Simulation summary

r2SCAN+rVV10 run on hydroxylated monoclinic ZrO2 (-111) surface with a bridging OH density of 4.5 nm⁻², reaction O-H* + MoOCl4 → O-MoOCl3* + HCl, 1.33 nm² cell finished: H-Cl distance at the transition state (a bond that the reaction forms) = 1.74 Å, Mo-O distance at the transition state (a bond that the reaction forms) = 2.01 Å, O-H distance at the transition state (a bond that the reaction breaks) = 1.05 Å, Mo-Cl distance at the transition state (a bond that the reaction breaks) = 3.10 Å, lower bound on the transition state's imaginary frequency = 135 cm-1, zero-point correction to the transition-state energy (relative to the separated reactants) = -0.05 eV
DFT (r2SCAN) run on V_O near the a-Al2O3/β-Ga2O3(-201) interface, 1.1 Å into the amorphous Al2O3 from interface 1, total charge +1, reaction: H in the O vacancy → the vacancy + H on a nearby anion (remark: one path at one site in one model; the end is hardly a minimum; the products have a lower arrangement; not checked against measurements) finished: reverse barrier = 0.02 eV, reaction energy (final less initial state) = 2.17 eV
PBEsol + dilute-defect thermodynamics with r2SCAN vibrations run on Al2 Y1 (Fd-3m), Y_Al–Al_i complex, lowest such form found (remark: not checked against measurements) finished: log10 of the equilibrium concentration per lattice site at 400 °C (stoichiometric crystal) = -30.3, log10 of the equilibrium concentration per lattice site at 400 °C (0.2 at.% excess Al) = -35.9, log10 of the equilibrium concentration per lattice site at 400 °C (0.2 at.% excess Y) = -24.6
B2GP-PLYP-D3(BJ)//ωB97X-D3(BJ) run on the gas-phase dissociative electron attachment e⁻ + Co(CO)(NO)(PH3) → Co(CO)(PH3)⁻ + NO (remark: not checked against measurements; a ground state's spin is unsure; an electronic state is unsure; a structure keeps a stray imaginary mode) finished: thermochemical threshold energy at 0 K = 2.05 eV
r2SCAN ΔSCF on r2SCAN+rVV10 geometries run on clean C54-TiSi2(001), O atom (bonded to H and C, and to Ti of the surface) of intact adsorbed CF3COOH, coverage 0.64 per nm² (remark: its lab check passed, but had no case like this; the thin slab distorts; the surface is metastable, as it has a lower form) finished: core-level O 1s binding energy (from the Fermi level, calibrated to one measured line) = 534.25 eV
TASK run on CaF2-type CoSi2 (remark: not checked against measurements) finished: Fermi surface area summed over both spins = 32.7 Å⁻², mean Fermi velocity = 8.63 ×10⁵ m/s, density of states at the Fermi level = 0.303 states/(eV atom)
RPBE//rev-vdW-DF2 run on COOH on EtCp-precovered Ru(0001) (1.3 EtCp/nm²), 1.59 nm² cell (remark: the same calculation in rev-vdW-DF2 missed its lab check on clean surfaces) finished: formation energy (against H2O(g), CH4(g) and H2(g)) = 1.89 eV
r2SCAN+rVV10 run on Si(111) whose top-layer Si atoms each carry one F, etch step (*Si)3Si• + FNO(g) → (*Si)3SiF + NO(g) (the dangling bond taking F from FNO), 1.15 nm² cell (remark: not checked against measurements) finished: reaction energy (from the separated reactants to the separated products) = -2.80 eV, reaction energy (from the separated reactants to the adsorbed products, before desorption) = -2.93 eV, desorption energy of the gaseous product = 0.13 eV
r2SCAN+rVV10//rev-vdW-DF2 run on cyclo-C(CH2CH3)CH2CH2CH2CHCH adsorbed on Mo(321) (remark: the same calculation in rev-vdW-DF2 missed its lab check) finished: formation energy (against CH4(g) and H2(g)) = 4.90 eV
PBE0-D3(BJ) run on gas-phase reaction SiCl4(C2H4) → SiCl4 + C2H4 (remark: not checked against measurements; a ligand is only loosely held) finished: bond dissociation enthalpy at 298 K = 5.0 kJ/mol, reaction entropy at 298 K and 1 bar = 96 J/(mol K)
r2SCAN+rVV10 run on hydroxylated α-Al2O3(0001), with 15.3 bridging OH per nm², band of the bend of OH bonded to two Al (3 modes per cell) at the reacting site after the step O-H* + SiCl4 → O-SiCl3* + HCl, 1.4 nm² cell (remark: not checked against measurements; the product may have lower forms; less sure, as it couples to atoms that were held) finished: infrared intensity (per cell, field normal to the surface) = 37 km/mol
LDA on r2SCAN+rVV10 geometries run on vacant O site at the 180° domain wall lying in the (110) plane of the polar o-phase (Pca2₁) of Hf0.5Zr0.5O2, with the tetragonal pattern reversed and the polar layers in register, cations ordered in planes that alternate along c, charge 0, defect at (0.25, 0.75, 0.25) of the non-polar parent's cell, 3-fold O site, one defect per 74 Å² of wall (remark: not checked against measurements) finished: binding energy to the wall (positive if they attract) = 0.293 eV, size of its energy difference between the two domains = 0.000 eV
r2SCAN+rVV10 run on initially bare Cu(110), after adsorbing 2.8 I per nm², 0.72 nm² cell finished: number of broken back bonds in the cell = 0.0
rev-vdW-DF2 run on reaction Cu(hfac)2* → Cu(hfac)* + hfac* on Al-terminated θ-CuAl2(001) precovered with 15.9 Al per nm², 1.83 nm² cell, hfac: hexafluoroacetylacetonate (remark: this method missed its lab check on clean surfaces' barriers; it may split as it lands) finished: activation barrier from the adsorbed reactant = 0.06 eV
ωB97M-V//ωB97X-D3(BJ) run on the gas-phase ion-pair formation e⁻ + W(C6H6)(CO)3 → W(C6H6)(CO)2⁻ + CO⁺ + e⁻ (remark: not checked against measurements) finished: thermochemical threshold energy at 0 K = 15.34 eV
DFT (r2SCAN) run on amorphous phase of In-Ga-Zn-O with 2:1:2 cation stoichiometry, Zn atom (neighbours O at 1.97, 2.00, 2.06 and 2.16 Å; H at 1.66 Å; nearest metal Zn at 2.63 Å; 1.66 Å from the defect) at interstitial H (charge 0; as H on metal; nearest metals Zn at 1.7 Å, Ga at 3.0 Å, Zn at 3.4 Å, In at 3.4 Å and In at 3.5 Å) (remark: a learned potential made the glass; the structure isn't a minimum in HSE06; this form is never the stable one in HSE06) finished: net s spin on the atom (in its PAW sphere) = -0.001 electrons, net p spin on the atom (in its PAW sphere) = 0.021 electrons, net d spin on the atom (in its PAW sphere) = 0.088 electrons
DFT (LDA) run on arsenic-substituted GaN in the wurtzite structure at an anion-site concentration of 2.08%, stress-free, Ga48N47As cell, single domain (remark: not checked against measurements) finished: elastic constant C11 = 356 GPa, elastic constant C12 = 134 GPa, elastic constant C13 = 98 GPa, elastic constant C33 = 398 GPa, elastic constant C44 = 94 GPa
r2SCAN on r2SCAN+rVV10 geometries run on α-quartz SiO2(0001) with a geminal silanol surface concentration of 9.7 × 10¹⁴ cm⁻², surface O atom (bonded to H, and to C of the adsorbate; accepting an H bond from O, donating an H bond to O; 0.6 Å above the adsorbate-free surface's top heavy atom) beside reacted CH2 (turned into CH3O (with OH from the slab, on Si)), coverage 0.70 per nm² (remark: other products may be lower) finished: Bader charge of O (ground state) = -1.22 e, Bader charge of O (with the core hole, counting its charge) = -0.74 e
RPBE run on a single Ir adatom on TiN(111), with a full layer of O in the places of the next N, and H on one O in three, unreacted with the surface (remark: the same calculation in r2SCAN+rVV10 missed its lab check; rests on an intact structure that is metastable against reacting with the surface; an idealized termination) finished: binding energy against the free atom (positive if bound) = 0.76 eV
HSE06 on r2SCAN geometries run on reduced-density amorphous InGaZnO4 (ρ = 4.75 g cm⁻³), Ga atom (bonded to 4 O; 3.58 Å from the defect) at an O vacancy (charge +2; the missing O was bonded to 2 In and 1 Zn; nearest metals In at 2.5 Å, Zn at 2.6 Å, In at 2.7 Å, Ga at 3.3 Å and Ga at 3.6 Å) (remark: such values missed their lab check; a learned potential made the glass; the structure isn't a minimum in HSE06; includes a lasting rearrangement of the glass) finished: quadrupole coupling C_Q of ⁷¹Ga = -23.3 MHz
r2SCAN+rVV10 run on amorphous SiO2 (OH/Si = 1/6, modeled as Si36O75H6), reaction Si-O + H2 → Si-H + H-O of one molecule with one Si-O bond, lowest found in a search over such bonds (remark: barely checked against measurements; the glass is a bond-switching model; probably about 0.2 eV too low, to judge by coupled cluster on molecules) finished: transition-state energy (relative to the free gas and the empty glass) = 2.05 eV
PBE0-D3(BJ)//ωB97X-D3(BJ) run on gas-phase ion-pair formation e⁻ + nPrCHO → CH3CH2CHCHO⁺ (rearranged) + H⁻ + e⁻, parent molecule: butanal (remark: not checked against measurements) finished: thermochemical threshold energy at 0 K = 9.89 eV
r2SCAN+rVV10 run on Si0.5Ge0.5(100)-2×1 surface with one chlorine atom bonded to each end of every dimer, reaction GeH4 → GeH3* + H*, 1.22 nm² cell (remark: one random arrangement of the alloy) finished: Ge-Si distance at the transition state (a bond that the reaction forms) = 2.78 Å, H-Ge distance at the transition state (a bond that the reaction forms) = 2.04 Å, Ge-H distance at the transition state (a bond that the reaction breaks) = 1.95 Å, lower bound on the transition state's imaginary frequency = 871 cm-1
HSE06 on r2SCAN geometries run on amorphous In-Ga oxide (In:Ga = 1:2), In atom (neighbours O at 2.06, 2.10, 2.11, 2.17 and 2.30 Å; nearest metal Ga at 2.92 Å; 4.73 Å from the defect) at an O vacancy (charge +1; the missing O was bonded to 2 In and 1 Ga; nearest metals Ga at 1.9 Å, In at 2.1 Å, In at 2.4 Å, Ga at 3.0 Å and Ga at 3.4 Å) (remark: not checked against measurements; a learned potential made the glass; this method's Ga and In couplings were 30 to 70% too small in two measured radicals; the isotropic part lacks core polarization; this form is never the stable one in HSE06) finished: isotropic ¹¹⁵In hyperfine coupling = 113 MHz, principal ¹¹⁵In hyperfine value (smallest in size) = 109 MHz, principal ¹¹⁵In hyperfine value (middle in size) = 109 MHz, principal ¹¹⁵In hyperfine value (largest in size) = 122 MHz
DFT (r2SCAN) run on cubic Laves phase LuIr2, r2SCAN structure finished: mean Fermi velocity = 3.38 ×10⁵ m/s
hybrid DFT (HSE06) run on zinc-blende AlP (F-43m), Zr on Al's site finished: distance from the Zr atom to its nearest neighbour, P (charge +1) = 2.49 Å, displacement of the Zr atom from the lattice site (charge +1) = 0.11 Å
ωB97M-V//ωB97X-D3(BJ) run on reactant complex of the gas-phase ligand exchange Ru(EtCp)(dmpd) + Al(CH3)3 → Ru(dmpd)(CH3) + Al(EtCp)(CH3)2, singlet; dmpd: 2,4-dimethylpentadienyl (remark: not checked against measurements) finished: enthalpy at 298 K relative to the separated reactants = -54.2 kJ/mol
RPBE ΔSCF on r2SCAN+rVV10 geometries run on bare W(110), Cl atom (bonded to 3 W of the surface; one of 2 alike) of reacted AlCl3 (split into AlCl (on W) and 2 × Cl (on W)), coverage 0.88 per nm² (remark: its lab check passed, but had no case like this; other products may be lower) finished: core-level Cl 2p3/2 binding energy (from the Fermi level, calibrated to one measured line) = 199.66 eV
scalar-relativistic ωB97M-V run on isolated neutral W–Ir atom pair, lowest electronic state found, relative to the separate atoms (remark: not checked against measurements; lacks spin-orbit coupling, which matters here) finished: interaction energy (1.1 Å apart) = 171.5 eV, interaction energy (1.2 Å apart) = 102.8 eV, interaction energy (1.3 Å apart) = 60.61 eV, interaction energy (1.4 Å apart) = 34.43 eV, interaction energy (1.5 Å apart) = 18.34 eV, interaction energy (1.6 Å apart) = 8.517 eV
ωB97M-V/SMD//B3LYP-D4 run on cleavage of the Nb–O bond by aqueous HF2⁻ in the NbO(OH)2-ONbO(OH)2 cluster model of Nb2O5, 3 further explicit waters, etchant at 1 mol/L, a path on which the metal first binds the new group (remark: this method missed its lab check; the change with temperature is unreliable; the metal has fewer neighbors than in many solids, so may react far more easily than its film; the metal may hold too few waters; ωB97M-V's barriers on metals are below measured ones; forms with a further bridge, which can be much lower, were left out) finished: Gibbs energy barrier at 80 °C (largest rise from the reactants or any minimum reached first) = 47.3 kJ/mol, log10 of the Eyring rate per bond in s⁻¹ (80 °C, 1 mol/L of etchant) = 5.9
rev-vdW-DF2 run on the reaction CN* → C* + N* on Si-terminated tetragonal MoSi2(112) (remark: the surface itself rearranges; a much lower path may exist) finished: C-N distance in the transition state (breaking bond) = 2.05 Å, magnitude of the transition state's imaginary frequency (rigid slab) = 338 cm-1, net Bader charge on the adsorbate in the transition state = -3.11 e, zero-point correction to the forward barrier = -0.05 eV
ωB97X-D3(BJ) run on gaseous CuH2⁻, singlet, anion of: copper dihydride finished: harmonic wavenumber (mode 1 of 4 in ascending order) = 629 cm-1, harmonic wavenumber (mode 2 of 4 in ascending order) = 629 cm-1, harmonic wavenumber (mode 3 of 4 in ascending order) = 1466 cm-1, harmonic wavenumber (mode 4 of 4 in ascending order) = 1605 cm-1